A surface Al atom (bonded to 3 O, and to I of the adsorbate; 0.6 Å above the adsorbate-free surface's top heavy atom; one of 2 alike) beside reacted SiH2I2 (split into SiH (on O), H (on Al) and 2 × I (on Al)) on bare α-Al2O3(0001) (coverage 0.73 per nm²) was studied in PBEsol ΔSCF on r²SCAN+rVV10 geometries (remark: its lab check passed, but had no case like this; its calibration, in a metal, may not carry over; other products may be lower), where its core-level Al 2p3/2 binding energy (from the vacuum level of the adsorbate-free surface, calibrated to one measured line) equals 78.11 eV.

A surface Al atom (bonded to 6 Ni and 2 Al, and to N of the adsorbate; 0.2 Å above the adsorbate-free surface's top heavy atom) beside intact adsorbed pyridine on clean NiAl(110) (surface coverage 1.08 nm⁻²) was studied in PBEsol ΔSCF on r²SCAN+rVV10 geometries (remark: its lab check passed, but had no case like this; its calibration, in a metal, may not carry over), where its core-level Al 2p3/2 binding energy (from the Fermi level, calibrated to one measured line) equals 72.76 eV.

An Al atom (in CH3AlCl; bonded to C and Cl, and to 2 O of the surface) of reacted AlMe2Cl (split into CH3AlCl (on O) and CH3 (on Si)) on am-SiO2 with a surface F concentration of 4.1 at./nm² (surface coverage 0.69 nm⁻²) was studied in HSE06 ΔSCF on r²SCAN+rVV10 geometries (remark: its lab check passed, but had no case like this; one small patch, and a learned potential made the glass; the surface is metastable, as it has a lower form; its calibration, in a metal, may not carry over; other products may be lower), where its core-level Al 2p3/2 binding energy (from the vacuum level of the adsorbate-free surface, calibrated to one measured line) equals 80.40 eV.

Within HSE06 ΔSCF on r²SCAN+rVV10 geometries, a surface Al atom (bonded to 3 N, and to S of the adsorbate; level with the adsorbate-free surface's top heavy atom; Al-N 1.80 to 1.92 Å, Al-adsorbate S 2.54 Å) beside reacted EtSH (split into C2H5S (on Al) and H (on N)) on bare AlN(10-10) (coverage 1.08 per nm²) (remark: its lab check passed, but had no case like this; its calibration, in a metal, may not carry over; other products may be lower) is found to have a core-level Al 2p3/2 binding energy (from the vacuum level of the adsorbate-free surface, calibrated to one measured line) of 77.91 eV.

Within r²SCAN ΔSCF on r²SCAN+rVV10 geometries, an Al atom (bonded to 2 C and Cl, and to Si of the surface) of intact adsorbed AlMe2Cl on bare Si(100), with buckled dimers (p(2×2)) (coverage 0.85 per nm²) (remark: its lab check passed, but had no case like this; partly dissociated, with a bond stretched by over 18%; its calibration, in a metal, may not carry over; at best metastable, as a reacted form is lower) is found to have a core-level Al 2p3/2 binding energy (from the vacuum level of the adsorbate-free surface, calibrated to one measured line) of 77.99 eV.

A surface Al atom (bonded to 6 Ru and 3 Al, and to Cl of the adsorbate; level with the adsorbate-free surface's top heavy atom) beside reacted AlCl3 (split into AlCl2 (on Ru) and Cl (on Al and Ru)) on clean RuAl(110) (surface coverage 1.00 nm⁻²) was studied in RPBE ΔSCF on r²SCAN+rVV10 geometries (remark: its lab check passed, but had no case like this; its calibration, in a metal, may not carry over; other products may be lower), where its core-level Al 2p3/2 binding energy (from the Fermi level, calibrated to one measured line) equals 72.52 eV.

An Al atom (bonded to 3 Cl, and to O of the surface) of intact adsorbed AlCl3 on clean MgO(100) (surface coverage 0.71 nm⁻²) was studied in PBEsol ΔSCF on r²SCAN+rVV10 geometries (remark: its lab check passed, but had no case like this; its calibration, in a metal, may not carry over), where its core-level Al 2p3/2 binding energy (from the vacuum level of the adsorbate-free surface, calibrated to one measured line) equals 79.09 eV.

An Al atom (bonded to 3 H and N) of gaseous trihydrido(trimethylamine)aluminium (AlH3(NMe3)) (isolated molecule) was studied in HSE06 ΔSCF on r²SCAN+rVV10 geometries (remark: its lab check passed, but lacked some of these elements; its calibration, in a metal, may not carry over), where its core-level Al 2p3/2 binding energy (from the vacuum level, calibrated to one measured line) equals 78.42 eV.

A surface Al atom (bonded to 8 Al, and to O of the adsorbate; 0.3 Å above the adsorbate-free surface's top heavy atom; one of 2 alike) beside intact adsorbed acetic acid on bare Al(111) (coverage 0.91 per nm²) was studied in PBEsol ΔSCF on r²SCAN+rVV10 geometries (remark: its lab check passed, but had no case like this), where its core-level Al 2p3/2 binding energy (from the Fermi level, calibrated to one measured line) equals 72.91 eV and its core-level Al 2p3/2 binding-energy shift (relative to the substrate's own line) equals 0.27 eV.

An Al atom (in C3H10AlN; bonded to H and N, and to Ni and Si of the surface) of reacted AlH3(NMe3) (split into C3H11AlN (on Ni and Si) and H (on Si)) on clean NiSi(010) surface (indexed in Pnma with b as the shortest axis) (surface coverage 0.89 nm⁻²) was studied in r²SCAN ΔSCF on r²SCAN+rVV10 geometries (remark: its lab check passed, but had no case like this; the thin slab distorts; the surface is metastable, as it has a lower form; its calibration, in a metal, may not carry over; other products may be lower), where its core-level Al 2p3/2 binding energy (from the Fermi level, calibrated to one measured line) equals 73.60 eV.

Within PBEsol ΔSCF on r²SCAN+rVV10 geometries, an Al atom (in C4H10AlO; bonded to O and C, and to 2 Mo of the surface) of reacted AlMe2(OiPr) (split into C4H10AlO (on Mo) and CH3 (on Mo)) on clean Mo(110) surface (surface coverage 0.89 nm⁻²) (remark: its lab check passed, but had no case like this; its calibration, in a metal, may not carry over; other products may be lower) is found to have a core-level Al 2p3/2 binding energy (from the Fermi level, calibrated to one measured line) of 72.60 eV.

An Al atom (in C2H6Al; bonded to 2 C, and to 2 O of the surface) of the adsorbed product of the step O-H* + AlMe3 → O-AlMe2* + CH4 on amorphous InGaZnO4 with 6.9 OH per nm² (coverage 0.86 per nm²) was studied in PBEsol ΔSCF on r²SCAN+rVV10 geometries (remark: its lab check passed, but had no case like this; one small patch, and a learned potential made the glass; the surface is metastable, as it has a lower form; its calibration, in a metal, may not carry over; the product may have lower forms), where its core-level Al 2p3/2 binding energy (from the vacuum level of the adsorbate-free surface, calibrated to one measured line) equals 77.38 eV.

Within HSE06 ΔSCF on r²SCAN+rVV10 geometries, an Al atom (bonded to 2 C and 2 Cl; one of 2 alike) of gaseous chlorodimethylaluminium dimer ([AlMe2Cl]2) (free gas-phase molecule) (remark: its lab check passed, but lacked some of these elements; its calibration, in a metal, may not carry over) is found to have a core-level Al 2p3/2 binding energy (from the vacuum level, calibrated to one measured line) of 80.03 eV.

An Al atom (in C2H11AlHfN3; bonded to 2 N and 2 C) of the adsorbed product of the step Hf-N-H* + AlMe3 → Hf-N-AlMe2* + CH4 (earlier: HfCl4 binds at N-H and loses Cl as HCl, then NH3 replaces the grafted group's Cl with NH2, releasing HCl (three times)) on Si3N4(0001) (β phase, NH2: 6.0 nm⁻², NH: 6.0 nm⁻²) (surface coverage 0.67 nm⁻²) was studied in HSE06 ΔSCF on r²SCAN+rVV10 geometries (remark: its lab check passed, but had no case like this; its calibration, in a metal, may not carry over; the product may have lower forms), where its core-level Al 2p3/2 binding energy (from the vacuum level of the adsorbate-free surface, calibrated to one measured line) equals 75.75 eV.